First-principles data

ωB97M-V//PBE0-D3(BJ) run on gas-phase reaction Ta(NtBu)Et3 → Ta(NtBu)Et2 + Et finished: bond dissociation enthalpy at 298 K = 310.8 kJ/mol, Gibbs energy of reaction at 298 K and 1 bar = 258 kJ/mol, Gibbs energy of reaction at 500 K and 1 bar = 220 kJ/mol, Gibbs energy of reaction at 700 K and 1 bar = 182 kJ/mol
r²SCAN-D4//PBE0-D3(BJ) run on the gas-phase reaction Cu(acac)(py) → Cu(acac) + pyridine, acac: acetylacetonato, py: pyridine (remark: this method missed its lab check) finished: bond dissociation enthalpy at 298 K = 148.7 kJ/mol
ωB97M-V//PBE0-D3(BJ) in PySCF run on gas-phase reaction Al(NMe2)2(OH) → Al(NMe2)(OH) + NMe2 (remark: not checked against measurements) finished: bond dissociation enthalpy at 298 K = 386.3 kJ/mol
ωB97M(2)//PBE0-D3(BJ) run on gas-phase reaction MoO2Cl2(OMe2) → MoO2Cl2 + Me2O (remark: this method missed its lab check) finished: bond dissociation enthalpy at 298 K = 49.5 kJ/mol
PBE0-D3(BJ) run on the gas-phase reaction AlBr3(PMe3) → AlBr3 + PMe3 (remark: this method missed its lab check) finished: bond dissociation enthalpy at 298 K = 165.4 kJ/mol, reaction entropy at 298 K and 1 bar = 163 J/(mol K)
ωB97M(2)//PBE0-D3(BJ) run on the gas-phase reaction WOBr4 → WOBr3 + Br finished: bond dissociation enthalpy at 298 K = 208.7 kJ/mol
CCSD(T)//PBE0-D3(BJ) run on gas-phase reaction AlCl2(dmp) → AlCl2 + dmp, dmp: 3-dimethylaminopropyl (remark: not checked against measurements) finished: bond dissociation enthalpy at 298 K = 470.8 kJ/mol
r²SCAN-D4//PBE0-D3(BJ) run on the gas-phase reaction Ga(acnac) → Ga + acnac, acnac: 4-methylamino-3-penten-2-onato (remark: not checked against measurements) finished: bond dissociation enthalpy at 298 K = 395.7 kJ/mol
PBE0-D3(BJ) run on the gas-phase reaction BiMe2(OH) → BiMe2 + OH (remark: not checked against measurements) finished: bond dissociation enthalpy at 298 K = 296.1 kJ/mol, reaction entropy at 298 K and 1 bar = 142 J/(mol K)
ωB97M(2)//PBE0-D3(BJ) run on the gas-phase reaction Bi(OSiMe3)3 → Bi(OSiMe3)2 + OSiMe3 (remark: not checked against measurements) finished: bond dissociation enthalpy at 298 K = 360.9 kJ/mol
PBE0-D3(BJ) run on the gas-phase reaction Ir(thd)(cod) → Ir(cod) + thd, cod: 1,5-cyclooctadiene, thd: 2,2,6,6-tetramethyl-3,5-heptanedionato (remark: not checked against measurements) finished: bond dissociation enthalpy at 298 K = 493.9 kJ/mol, reaction entropy at 298 K and 1 bar = 247 J/(mol K)
ωB97M(2)//PBE0-D3(BJ) run on gas-phase reaction MoCl5(NH2Me) → MoCl5 + MeNH2 (remark: this method missed its lab check) finished: bond dissociation enthalpy at 298 K = 124.9 kJ/mol
ωB97M-V//PBE0-D3(BJ) run on gas-phase reaction W(CO)5(NCMe) → W(CO)5 + MeCN, NCMe: acetonitrile (remark: this method missed its lab check) finished: bond dissociation enthalpy at 298 K = 139.1 kJ/mol, Gibbs energy of reaction at 298 K and 1 bar = 93 kJ/mol, Gibbs energy of reaction at 500 K and 1 bar = 59 kJ/mol, Gibbs energy of reaction at 700 K and 1 bar = 25 kJ/mol
ωB97M-V//PBE0-D3(BJ) run on the gas-phase reaction TaCl4(NH2) → TaCl4 + NH2 (remark: not checked against measurements) finished: bond dissociation enthalpy at 298 K = 346.3 kJ/mol, Gibbs energy of reaction at 298 K and 1 bar = 295 kJ/mol, Gibbs energy of reaction at 500 K and 1 bar = 262 kJ/mol, Gibbs energy of reaction at 700 K and 1 bar = 229 kJ/mol
ωB97M-V//PBE0-D3(BJ) run on gas-phase reaction ZnEtCl → ZnCl + Et (remark: this method missed its lab check) finished: bond dissociation enthalpy at 298 K = 289.0 kJ/mol, Gibbs energy of reaction at 298 K and 1 bar = 239 kJ/mol, Gibbs energy of reaction at 500 K and 1 bar = 204 kJ/mol, Gibbs energy of reaction at 700 K and 1 bar = 169 kJ/mol
r²SCAN-D4//PBE0-D3(BJ) run on gas-phase reaction Ru(CO)4(NH3) → Ru(CO)3(NH3) + CO (remark: this method missed its lab check) finished: bond dissociation enthalpy at 298 K = 131.3 kJ/mol